When Y3Mg2Ru [Cmmm] is calculated with DFT (r2SCAN), the r2SCAN resistivity of a square wire of width 8 nm at 300 K, including any spin-orbit correction is 46.9 μΩ-cm, the electron transport relaxation time τtr at 300 K (Drude model, r2SCAN, incl. any SOC correction) is 20.3 fs, the phonon contribution to the resistivity at 77 K from Ziman's formula with the r2SCAN functional and any spin-orbit coupling (SOC) correction is 6.02 μΩ-cm, the plasma frequency (r2SCAN, with any SOC correction) is 2.60 eV, the d ln ρe-ph/dT at T = 300 K (r2SCAN, SOC-corrected where applicable) is 0.358 % per K and the resistivity anisotropy ρ_max/ρ_min is 1.55.

When FeB-type titanium monosilicide is calculated with DFT (r2SCAN), the r2SCAN resistivity of a square wire of width 8 nm at 300 K, including any spin-orbit correction is 55.3 μΩ-cm, the electron transport relaxation time τtr at 300 K (Drude model, r2SCAN, incl. any SOC correction) is 38.8 fs, the phonon-limited electrical resistivity at 77 K from the Ziman formula is 1.56 μΩ-cm, the plasma frequency (r2SCAN, with any SOC correction) is 2.46 eV, the d ln ρe-ph/dT at T = 300 K (r2SCAN, SOC-corrected where applicable) is 0.421 % per K and the ratio of worst-direction to best-direction resistivity in r2SCAN, after any SOC correction is 1.05.